Simulation summary

PuCs2F6 [P-3m1] was studied in DFT-r2SCAN, where its magnetisation equals 0.25 T.